{"formula": "Ag3Pt", "sg": "Pm-3m", "case": "Mo substituting for Pt, 25% Mo-doped", "xc": "vdW-DF2", "remark": "doubtful: a missing or small moment may come from starting with too little spin, or none", "density of states within about 0.4 eV of the Fermi level [states/eV per atom]": 0.651, "net spin moment of the cell [μB]": 0.000, "largest spin moment on one atom [μB]": 0.000}
{"formula": "ZnAg4La", "sg": "F-43m", "case": "Zr substituting for La, 1 in every 4 substituted", "xc": "DFT-HSE06", "density of states within about 0.4 eV of the Fermi level [states/eV per atom]": 0.395}
{"formula": "Y3MgC", "sg": "Pm-3m", "case": "neutral missing Mg atom, 40-atom supercell", "xc": "DFT-HSE06", "density of states within about 0.4 eV of the Fermi level [states/eV per atom]": 0.648}
{"formula": "RuCr2", "sg": "Fd-3m", "case": "neutral missing Cr atom, 24-atom supercell", "xc": "r²SCAN-L", "density of states within about 0.4 eV of the Fermi level [states/eV per atom]": 1.000}
{"formula": "SnFe3", "sg": "Fm-3m", "xc": "DFT-r2SCAN", "density of states within about 0.4 eV of the Fermi level [states/eV per atom]": 0.821, "spin polarisation near the Fermi level [%]": -60.01, "elastic constant C11 [GPa]": 86.39, "elastic constant C12 [GPa]": 167.2, "elastic constant C44 [GPa]": 23.77, "largest spin moment on one atom [μB]": 2.791, "observed": "SnFe3 (D0_19, P63/mmc): ordered moment 2.27 μB (for Fe, 77 K)"}
{"formula": "Ni2CoV3Si3", "sg": "P3m1", "case": "As substituting for Si (site 2 of 3), 1 in every 12 substituted", "xc": "WC", "density of states within about 0.4 eV of the Fermi level [states/eV per atom]": 0.806, "spin polarisation near the Fermi level [%]": -2.39, "net spin moment of the cell [μB]": 7.552, "largest spin moment on one atom [μB]": 1.201}
{"formula": "TiTaIr2Co4", "sg": "Pmm2", "xc": "mBEEF", "density of states within about 0.4 eV of the Fermi level [states/eV per atom]": 0.763}
{"formula": "TaZr2Hf2S10", "sg": "P-3m1", "case": "neutral missing S atom (site 5 of 5), 45-atom supercell", "xc": "HSE06+D3(BJ)", "density of states within about 0.4 eV of the Fermi level [states/eV per atom]": 0.308}